Computed values

## otherwise H-covered Ge(110), reaction Si2H6(g) → SiH3* + SiH3* (dissociative adsorption) at two bonded surface atoms (bare Ge and bare Ge), 1.36 nm² cell
HSE06-D3(BJ)//r²SCAN+rVV10 with a CCSD(T) cluster correction results
remark: not checked against measurements
ΔE_ads before reaction (negative if bound): -0.46 eV
reaction energy ΔE, separated reactants → product: -2.20 eV

## Cl-covered Si(001)-2×1, strained by −3.0% in its plane, reaction SiH4(g) + Cl* → H* + SiH3Cl(g) (exchange with a surface group; the two bonds swap partners) at a surface Si atom, 2.22 nm² cell
ωB97M-V//r²SCAN+rVV10 with a CCSD(T) cluster correction results
remark: not checked against measurements
ΔE_ads before reaction (negative if bound): -0.13 eV
E(separated products) − E(separated reactants): -0.06 eV
E_rxn with the gaseous product still adsorbed, relative to the separated reactants: 0.14 eV

## (0001) surface of β-Si3N4 covered by 6.0 NH2 and 6.0 NH per nm², reaction N-H* + Zr(NEtMe)4 → N-Zr(NEtMe)3* + HNEtMe (first ligand exchange), 1.50 nm² cell
rev-vdW-DF2//r²SCAN+rVV10 results
remark: not checked against measurements
ΔE_ads before reaction (negative if bound): -0.67 eV
E(separated products) − E(separated reactants): -0.44 eV
energy change from the separated reactants to the separated products, at the energetically preferred site found: -0.49 eV
E_rxn with the gaseous product still adsorbed, relative to the separated reactants: -0.24 eV

## H-covered AlN(0001)-2×2 with N adatoms, reaction SiH4(g) + H* → SiH3* + H2(g) (exchange with a surface group; the molecule's H atom bonds to the surface group's H atom, and the rest of the molecule stays on the surface) at a surface N adatom, 1.00 nm² cell
rev-vdW-DF2//r²SCAN+rVV10 results
remark: not checked against measurements
ΔE_ads before reaction (negative if bound): -0.23 eV

## α-cristobalite SiO2(101) with 4.9 single silanols per nm², etch step (*O)Si(CH3)3 + HCl(g) → *OH + SiCl(CH3)3(g) (HCl breaking the last Si-O back bond), 1.63 nm² cell
HSE06-D3(BJ)//r²SCAN+rVV10 with a ωB97M-V cluster correction results
remark: not checked against measurements
energy of adsorption before reaction (negative = favourable): -0.20 eV
net energy change from isolated reactants to isolated products: 0.36 eV
energy of reaction from infinitely separated reactants to surface-bound products prior to desorption: -0.20 eV
E_des of the gaseous product: 0.55 eV

## m-HfO2(-111), clean surface, etch step CH3Cl(g) → CH3 (on 1 O) + Cl (on 1 Hf) (CH3Cl breaking its C-Cl bond), 1.31 nm² cell
ωB97M-V//r²SCAN+rVV10 results
remark: not checked against measurements
adsorption energy of the reactant in the initial state, negative when bound: -0.81 eV
ΔE_rxn (separated reactants → product): -2.03 eV

## clean (101) surface of anatase TiO2, etch step NF3(g) → F (on 1 Ti) + F (on 2 Ti) + NF (on 1 O), which frees NOF (NF3 breaking its N-F bond), 1.16 nm² cell
r²SCAN+rVV10 results
remark: not checked against measurements
adsorption energy of the reactant in the initial state, negative when bound: -0.44 eV
ΔE_rxn (separated reactants → product): -3.90 eV

## hydroxylated wurtzite ZnO(0001) with 5.6 bridging OH/nm², reaction O-H* + HfCl4 → O-HfCl3* + HCl (first ligand exchange), 1.08 nm² cell
RPBE//r²SCAN+rVV10 results
remark: not checked against measurements; a more strongly bound state lies off this path; the polar slab has an unscreened field
ΔE_ads before reaction (negative if bound): -2.12 eV

## pristine amorphous InGaZnO4, reaction AlCl3 → AlCl2* + Cl* (dissociative adsorption), 1.16 nm² cell
r²SCAN+rVV10 results
remark: not checked against measurements; one patch of a glass that a learned potential made
pre-reaction adsorption energy (negative = energetically favorable): -3.94 eV
product energy relative to the isolated reactants: -4.17 eV

## stepped 4H-SiC(000-1) surface with bilayer steps, H-terminated except at the reaction site, reaction PH3(g) → PH2* + H* (dissociative adsorption) at two neighbouring atoms of a step's edge (bare Si and bare Si), 2.62 nm² cell
ωB97M-V//r²SCAN+rVV10 results
remark: not checked against measurements; a structure isn't fully relaxed; its electronic state is in doubt
ΔE_ads before reaction (negative if bound): -0.64 eV
reaction energy ΔE, separated reactants → product: -3.54 eV

## clean Si(001)-2×1, with one Sn atom in the nearest like top site that isn't bonded to the site, reaction SiH2Cl2(g) → SiHCl2* + H* (dissociative adsorption) at the two atoms of one dimer (bare Si and bare Si), 2.36 nm² cell
RPBE//r²SCAN+rVV10 results
remark: not checked against measurements
ΔE_ads before reaction (negative if bound): 0.17 eV
reaction energy ΔE, separated reactants → product: -1.59 eV

## clean, fully strained Si0.25Ge0.75(001)-2×1, lattice-matched in plane to Si (strain −3.0%), reaction SiH3CH3(g) → SiH2CH3* + H* (dissociative adsorption) at the two atoms of one dimer (bare Si and bare Si), 2.36 nm² cell
rev-vdW-DF2//r²SCAN+rVV10 results
remark: not checked against measurements; one random arrangement of the alloy
ΔE_ads before reaction (negative if bound): -0.42 eV
reaction energy ΔE, separated reactants → product: -1.95 eV

## TiC(100) at zero adsorbate coverage, etch step HF(g) → F (on 1 Ti) + H (on 1 C) (HF breaking its H-F bond), 1.21 nm² cell
RPBE//r²SCAN+rVV10 results
remark: not checked against measurements
adsorption energy of the reactant in the initial state, negative when bound: -0.15 eV
ΔE_rxn (separated reactants → product): -0.74 eV

## fluorinated β-Ga2O3 (010) surface with an F coverage of 11.6 nm⁻², ligand transfer F* + AlCl(CH3)2 → Cl* + AlF(CH3)2, which hands Cl to a top Ga atom (originally bonded to 3 F and 2 O; already with 1 Cl in place of as many F), 1.37 nm² cell
ωB97M-V//r²SCAN+rVV10 results
remark: not checked against measurements; the surface is metastable, as it has a lower form
adsorption energy of the reactant in the initial state, negative when bound: -2.08 eV

## uncovered MgO (100) crystal face, etch step SOCl2(g) → Cl (on 1 Mg) + SOCl (on 2 Mg and 1 O) (SOCl2 breaking its S-Cl bond), 1.41 nm² cell
RPBE//r²SCAN+rVV10 results
remark: not checked against measurements
energy of adsorption before reaction (negative = favourable): 0.14 eV
ΔE (separated reactants → product): -0.32 eV

## (2×1) phase of H-covered Si(001), reaction SiCl2(g) + H* → SiHCl2* (insertion in a surface bond) at a surface Ge atom next to Ge, 2.36 nm² cell
ωB97M-V//r²SCAN+rVV10 results
remark: not checked against measurements
ΔE_ads before reaction (negative if bound): -0.50 eV
reaction energy ΔE, separated reactants → product: -1.99 eV